We ran DFT (r2SCAN) on Sc12HfAl3 [P4/mmm] and found that its Sc 3d orbital occupancy per atom is 1.9, its occupied Sc 3d band centre relative to EF is -1.04 eV, its Hf 5d orbital occupancy per atom is 3.2, its occupied Hf 5d band centre relative to EF is -0.91 eV, its Al 3p orbital occupancy per atom is 2.8 and its occupied Al 3p band centre relative to EF is -1.84 eV.
When C16H12O10 [P-1] is calculated with r2SCAN+rVV10, the electron effective mass at 13° from the c axis is 6.7 m_e, the effective electron mass at 24° to the a* axis is 11 m_e and the electron effective mass along an axis tilted 27 degrees from [110] is 28 m_e.